DFT results

gas-phase reaction Zr(vinyl)(NMe2)3 → ZrH(NMe2)3 + C2H2
functional: CCSD(T)//PBE0-D3(BJ)
remark: not checked against measurements
ΔrH(298 K): 173.9 kJ/mol

the gas-phase reaction Al(CH3)ClI → Al(CH3)I + Cl
functional: ωB97M(2)//PBE0-D3(BJ)
remark: not checked against measurements
heat of reaction, ΔH, at 298 K: 490.3 kJ/mol

gas-phase reaction Ti(N(CH3)2)2Cl2 → Ti(N(CH3)2)Cl2 + N(CH3)2
functional: r2SCAN+rVV10//PBE0-D3(BJ)
remark: not checked against measurements
heat of reaction, ΔH, at 298 K: 313.1 kJ/mol

reaction of WOF4 with Si2H6 to form WO(SiH3)F3 and SiH3F in the gas phase
functional: r2SCAN-D4//ωB97X-D3(BJ)
remark: not checked against measurements
reaction enthalpy ΔHr (298 K): 17.0 kJ/mol

gas-phase reaction AlH2(N(CH3)2) → AlH(N(CH3)2) + H
functional: r2SCAN+rVV10//PBE0-D3(BJ)
remark: not checked against measurements
heat of reaction, ΔH, at 298 K: 341.2 kJ/mol

gas-phase reaction SeH(CF3) → Se + CHF3
functional: ωB97M(2)//PBE0-D3(BJ)
remark: not checked against measurements
ΔrH(298 K): 140.7 kJ/mol

insertion reaction MoOCl3 + SiCl2 → MoO(SiCl3)Cl2 in the gas phase
functional: PW6B95-D3(BJ)//ωB97X-D3(BJ)
remark: the same calculation in ωB97M-V missed its lab check on transition metals' reaction enthalpies
reaction enthalpy ΔHr (298 K): -170.4 kJ/mol

the gas-phase reaction Si2H6 + NH3 → SiH2(SiH3)(NH2) + H2
functional: ωB97M(2)//PBE0-D3(BJ)
ΔrH(298 K): -25.2 kJ/mol

gas-phase reaction As(NEt2)3 + NH3 → As(NH2)(NEt2)2 + HNEt2
functional: ωB97M-V//PBE0-D3(BJ)
remark: not checked against measurements
ΔrH(298 K): 5.9 kJ/mol
ΔGr at 298 K and 1 bar: -8 kJ/mol
ΔGr at 500 K and 1 bar: -18 kJ/mol
ΔGr at 700 K and 1 bar: -28 kJ/mol

gas-phase reaction TiCpCl3 → TiCpCl2 + Cl
functional: PBE0-D3(BJ)
remark: not checked against measurements
heat of reaction, ΔH, at 298 K: 345.1 kJ/mol
ΔrS at 298 K, 1 bar: 135 J/(mol K)

the gas-phase reaction Cr(acac)3 + NH3 → Cr(NH2)(acac)2 + Hacac, acac: acetylacetonato
functional: ωB97M(2)//PBE0-D3(BJ)
remark: not checked against measurements
ΔrH(298 K): 160.0 kJ/mol

gas-phase reaction MoF5 + SiH4 → MoHF4 + SiH3F
functional: ωB97M-V//PBE0-D3(BJ)
remark: not checked against measurements
ΔrH(298 K): -31.4 kJ/mol
ΔGr at 298 K and 1 bar: -35 kJ/mol
ΔGr at 500 K and 1 bar: -38 kJ/mol
ΔGr at 700 K and 1 bar: -41 kJ/mol

gas-phase reaction CH3C(O)OH + Si(O)(OSiH3)2 → Si(OH)(OSiH3)2(OC(O)(CH3)), second reactant: a molecular model of a silanone, which is an Si=O; surface modeled: silica
functional: CCSD(T)//ωB97X-D3(BJ)
remark: not checked against measurements
reaction enthalpy ΔHr (298 K): -301.1 kJ/mol

protolytic ligand substitution of MoCl5(g) with HN(CH3)2(g) that produces Mo(N(CH3)2)Cl4(g) and releases HCl(g)
functional: PW6B95-D3(BJ)//ωB97X-D3(BJ)
remark: the same calculation in ωB97M-V missed its lab check on transition metals' reaction enthalpies
reaction enthalpy ΔHr (298 K): -37.3 kJ/mol

gas-phase reaction SnCl4 + H2S → SnCl3(SH) + HCl
functional: PBE0-D3(BJ)
remark: not checked against measurements
ΔrH(298 K): 14.0 kJ/mol
molar reaction entropy Δ_rS_m at 298 K and 1 bar: 18 J/(mol K)

gas-phase reaction BMe2(NHtBu) → BMe2(NH2) + Me2C=CH2
functional: PBE0-D3(BJ)
remark: not checked against measurements
ΔrH(298 K): 61.3 kJ/mol
molar reaction entropy Δ_rS_m at 298 K and 1 bar: 174 J/(mol K)

gas-phase reaction AlH3(N(CH3)3) → AlH2(N(CH3)3) + H
functional: r2SCAN+rVV10//PBE0-D3(BJ)
remark: not checked against measurements
heat of reaction, ΔH, at 298 K: 352.5 kJ/mol

the gas-phase reaction Bi(OEt)3 → Bi(OH)(OEt)2 + C2H4
functional: ωB97M(2)//PBE0-D3(BJ)
remark: not checked against measurements
ΔrH(298 K): 56.8 kJ/mol

gas-phase reaction Al(CH3CH(CH2)CH3)2(CH3) → AlH(CH3CH(CH2)CH3)(CH3) + CH3C(CH2)CH3
functional: RPBE//PBE0-D3(BJ)
remark: the same calculation in ωB97M-V missed its lab check
heat of reaction, ΔH, at 298 K: 64.5 kJ/mol

the gas-phase silylation Nb(CH3)3Cl2 + SiH4 → Nb(SiH3)(CH3)2Cl2 + CH4
functional: PBE0-D3(BJ)//ωB97X-D3(BJ)
remark: not checked against measurements
reaction enthalpy ΔHr (298 K): -25.1 kJ/mol

gas-phase reaction WF6 + SiH3OH → W(OSiH3)F5 + HF, second reactant: a molecular model of a lone silanol, in its smallest model; surface modeled: silica
functional: PW6B95-D3(BJ)//ωB97X-D3(BJ)
remark: not checked against measurements
reaction enthalpy ΔHr (298 K): -20.1 kJ/mol

gas-phase reaction SiBr3Cl → SiBr2Cl + Br
functional: CCSD(T)//PBE0-D3(BJ)
heat of reaction, ΔH, at 298 K: 371.7 kJ/mol

the gas-phase abstraction Ir(MeCp)(chd) + NH2 → Ir(cyclo[C(CH2)CHCHCHCH])(chd) + NH3, chd: 1,3-cyclohexadiene
functional: PBE0-D3(BJ)//ωB97X-D3(BJ)
remark: the same calculation in ωB97M-V missed its lab check on transition metals' reaction enthalpies
reaction enthalpy ΔHr (298 K): -63.2 kJ/mol

gas-phase reaction Al(C2H5)2Br → AlH(C2H5)Br + C2H4
functional: rev-vdW-DF2//PBE0-D3(BJ)
remark: the same calculation in ωB97M-V missed its lab check
heat of reaction, ΔH, at 298 K: 117.4 kJ/mol

the gas-phase protolysis IrF6 + HI → IrF5I + HF
functional: ωB97M-V//ωB97X-D3(BJ)
remark: this method missed its lab check on transition metals' reaction enthalpies; strong spin-orbit coupling is left out
reaction enthalpy ΔHr (298 K): -72.1 kJ/mol
reaction Gibbs energy ΔrG at 100 °C and 1 bar: -81.8 kJ/mol
reaction Gibbs energy ΔrG at 200 °C and 1 bar: -84.2 kJ/mol
reaction Gibbs energy ΔrG at 300 °C and 1 bar: -86.7 kJ/mol
reaction Gibbs energy ΔrG at 400 °C and 1 bar: -89.1 kJ/mol

reaction of MoBr4 with Si2H6 to form Mo(SiH3)Br3 and SiH3Br in the gas phase
functional: ωB97M-V//ωB97X-D3(BJ)
remark: not checked against measurements
reaction enthalpy ΔHr (298 K): -4.7 kJ/mol
reaction Gibbs energy ΔrG at 100 °C and 1 bar: -9.8 kJ/mol
reaction Gibbs energy ΔrG at 200 °C and 1 bar: -11.3 kJ/mol
reaction Gibbs energy ΔrG at 300 °C and 1 bar: -12.8 kJ/mol
reaction Gibbs energy ΔrG at 400 °C and 1 bar: -14.2 kJ/mol

gas-phase reaction SiH2I2 + H2O → SiH2I(OH) + HI
functional: r2SCAN-D4//PBE0-D3(BJ)
ΔrH(298 K): -19.2 kJ/mol

the gas-phase ligand exchange Ni(acac)2 + AlH3 → NiH(acac) + AlH2(acac), acac: acetylacetonate
functional: PBE0-D3(BJ)//ωB97X-D3(BJ)
remark: not checked against measurements; a ground state's spin is unsure
reaction enthalpy ΔHr (298 K): -87.6 kJ/mol

gas-phase reaction Al(N(CH3)2)2(MeCp) → AlH(N(CH3)2)(MeCp) + CH3NCH2
functional: r2SCAN+rVV10//PBE0-D3(BJ)
remark: not checked against measurements
heat of reaction, ΔH, at 298 K: 151.1 kJ/mol

gas-phase reaction Al(hfac)I2 → Al(hfac)I + I, hfac: hexafluoroacetylacetonate
functional: ωB97M(2)//PBE0-D3(BJ)
remark: not checked against measurements
heat of reaction, ΔH, at 298 K: 285.2 kJ/mol

gas-phase reaction TiEt4 + HF → TiEt3F + C2H6
functional: ωB97M-V//PBE0-D3(BJ)
remark: not checked against measurements
ΔrH(298 K): -236.9 kJ/mol
ΔGr at 298 K and 1 bar: -235 kJ/mol
ΔGr at 500 K and 1 bar: -234 kJ/mol
ΔGr at 700 K and 1 bar: -232 kJ/mol

gas-phase ligand exchange Pt(acac)2 + AlH(CH3)2 → PtH(acac) + Al(acac)(CH3)2, acac: acetylacetonate
functional: PW6B95-D3(BJ)//ωB97X-D3(BJ)
remark: not checked against measurements
reaction enthalpy ΔHr (298 K): -98.5 kJ/mol